{"formula": "gas-phase dissociation AlMe(OAc)⁻ → AlMe + OAc⁻", "xc": "ωB97M-V//ωB97X-D3(BJ)", "remark": "not checked against measurements", "dissociation energy at 0 K [eV]": 1.85}
{"formula": "the gas-phase dissociation TaCl(NMe2)⁻ → Ta(NMe2) + Cl⁻", "xc": "ωB97M-V//ωB97X-D3(BJ)", "remark": "not checked against measurements; a ground state's spin is unsure", "dissociation energy at 0 K [eV]": 2.18}
{"formula": "dissociation of Rh(SiH3)⁻ into Rh⁻ and SiH3 in the gas phase", "xc": "ωB97M-V//ωB97X-D3(BJ)", "remark": "not checked against measurements; an atom's spin-orbit lowering may be too small", "dissociation energy at 0 K [eV]": 3.32}
{"formula": "the gas-phase dissociation CF3SF5⁻ → SF5 + CF3⁻", "case": "parent molecule: trifluoromethylsulfur pentafluoride", "xc": "ωB97M-V//ωB97X-D3(BJ)", "remark": "not checked against measurements", "dissociation energy at 0 K [eV]": 2.44}
{"formula": "the gas-phase dissociation CoF2Cl⁻ → CoFCl + F⁻", "xc": "ωB97M-V//ωB97X-D3(BJ)", "remark": "not checked against measurements", "dissociation energy at 0 K [eV]": 3.68}
{"formula": "the gas-phase dissociation WF5(OSiMe3)⁺ → WF5 + OSiMe3⁺ (rearranged)", "xc": "ωB97M-V//ωB97X-D3(BJ)", "remark": "not checked against measurements", "dissociation energy at 0 K [eV]": 0.52}
{"formula": "reaction CFClBrI⁺(g) → CClBrI(g) + F⁺(g)", "xc": "ωB97M-V//ωB97X-D3(BJ)", "remark": "not checked against measurements", "dissociation energy at 0 K [eV]": 12.14}
{"formula": "reaction InOCl⁺(g) → InCl(g) + O⁺(g)", "xc": "ωB97M-V//ωB97X-D3(BJ)", "remark": "not checked against measurements", "dissociation energy at 0 K [eV]": 6.55}